Compound; Space group; System; Functional; Magnetic moment of the gold atom in the minimum-energy configuration [μB]; Relaxation volume in the lowest-energy state [Å3]; Nearest gold-aluminum separation in the lowest-energy state [angstrom]; Nearest gold-vanadium separation in the lowest-energy state [angstrom]
vanadium aluminum carbide; P6_3/mmc, #194; Au_i diffusion; r2SCAN meta-GGA; 0; 21.0; 2.24; 2.74